DFT results

At the r²SCAN+rVV10 level, a freestanding (001)-oriented antipolar Pbca HfO2 thin film with a thickness of 6 cation layers (indexed on a 10.0 × 5.2 × 5.0 Å cell, at +3% biaxial strain, bare) (remark: not checked against measurements) shows an effective coordination number (ECoN) of cation layer 1, counted from the surface (average of the two surfaces) of 4.7, an effective coordination number (ECoN) of cation layer 2, counted from the surface (average of the two surfaces) of 6.6 and an effective coordination number (ECoN) of cation layer 3, counted from the surface (average of the two surfaces) of 6.8.

At the optB88-vdW//rev-vdW-DF2 level, the reaction Al(CH3)* + H* → Al* + CH4* on Al/Ni-terminated NiAl(110) (remark: the same calculation in rev-vdW-DF2 missed its lab check) shows a transition-state energy relative to the separately adsorbed reactants of 1.87 eV.

At the HSE06 on r²SCAN+rVV10 geometries level, a slab model of the orthorhombic Pca21 Hf0.5Zr0.5O2 (001) surface (free-standing, 2 cation layers) (polar axis c, Hf and Zr in alternate planes, with 1 × (F⁻ added on the positive face and O replaced by F on the negative face) per 26 Å² cell) (remark: this method missed its lab check; it may have no barrier to the lower form; only metastable; the k-mesh can miss a band edge) shows a bulk-referenced IP on the positive side of the polarization of 8.56 eV and a depth of the bulk valence band maximum below the vacuum level of the negative polar face of 8.52 eV.

According to HSEsol, lead substituting for zirconium in monoclinic ZrO2 in #14 (in its lowest form at each charge) (remark: not checked against measurements) has a (0/+) CTL above the VBM of 0.27 eV, a ∂(ε(+1/0) − E_VBM)/∂P of -3 meV/GPa and a d[EC − ε(+1/0)]/dP of 10 meV/GPa.

According to LAK + Landauer transport, interstitial H solute at the asymmetric 52.2° Σ75 (3 -4 0)/(2 -11 10) boundary in fcc Cu (site ranked 137 of 151 from the most stable by a learned potential, 1.04 solute atoms per nm²) (remark: the same calculation in r2SCAN missed its lab check on pure metals' clean boundaries) has an added area-specific resistance vs. the undoped boundary of 0.030 fΩ m², an areal resistance of 0.231 fΩ m², a mean electron reflection probability of 21.3 % and a G/A (Landauer) of 0.9183 ×10¹⁵ S/m².

According to optB88-vdW//rev-vdW-DF2, detachment of CH3 from surface-bound W(CH3), with both CH3 and W staying adsorbed, on W(110) (remark: this method puts whole depositions too far uphill) has a reaction energy at infinite separation of the adsorbed species of -0.25 eV.

At the LC-ωPBE-D3(BJ)/SMD//B3LYP-D4 with no outer waters level, the reaction of [Ru(NH2OH)(H2O)5]²⁺ with NH2OH in water to give [Ru(NH2OH)2(H2O)4]²⁺ and H2O (ligand, in any protonation state: hydroxylamine) (remark: the same calculation in ωB97M-V/SMD missed its lab check; the method's mean absolute error on like measurements is 8.8 log units) shows a log10 of the association constant at 25 °C of 9.0.

According to LAK on r²SCAN geometries, an O atom (of a hydroxyl; neighbours Ga at 1.88 Å (which has 4 O), Ga at 2.12 Å (5 O), In at 2.39 Å (6 O); H at 0.999 Å; 1.0 Å from the defect) at interstitial H (charge +1; as a hydroxyl; nearest metals Ga at 2.3 Å, Ga at 2.3 Å, Ga at 2.5 Å, Ga at 2.9 Å and In at 3.2 Å) in amorphous ternary oxide containing indium and gallium in a mole ratio of 1 to 1 (remark: such values missed their lab check; a learned potential made the glass; the sign means little, as η is near 1) has a ¹⁷O quadrupole coupling C_Q (eQV_zz/h) of -5.24 MHz and a ηQ of 0.83.

According to LAK on r²SCAN geometries, an O atom (bonded to 4 Zn; 2.90 Å from the defect) at interstitial H (charge -1; as H on metal; nearest metals Zn at 1.7 Å, Zn at 1.7 Å, In at 2.6 Å, Zn at 2.8 Å and Zn at 3.0 Å) in amorphous ternary oxide containing indium and zinc in a mole ratio of 1 to 3 (remark: such values missed their lab check; a learned potential made the glass; usually not the lowest form at this charge; includes a lasting rearrangement of the glass) has a ¹⁷O quadrupole coupling C_Q (eQV_zz/h) of 1.33 MHz.

According to r²SCAN-D4//ωB97X-D3(BJ), the gas-phase dissociative ionization e⁻ + HfCl4(OMe2) → HfCl4⁺ + Me2O + 2 e⁻ (remark: not checked against measurements) has a 0 K thermochemical threshold energy of 11.91 eV.

At the LAK on r²SCAN geometries level, an In atom (bonded to 6 O at 2.15 to 2.45 Å) in amorphous InGaZnO4 of low density (5.53 g/cm³) (defect-free, quenched sample 6) (remark: such values missed their lab check, which had only other elements; a learned potential made the glass) shows a QCC C_Q for In-115 of 212 MHz.

At the harmonic transition-state theory on RPBE//rev-vdW-DF2 level, cyclo[C(CH2CH3)(SiH3)CHCHCHCH](ad) → C2H5C5H4(ad) + SiH3(ad) on CoSi2(111) (Si-terminated) (remark: the reactant is unbound in this method, so this means little) shows a log10 kf(200 °C) in s⁻¹ of 3.8, a log10 kf(300 °C) in s⁻¹ of 5.3 and a log10 kf(400 °C) in s⁻¹ of 6.3.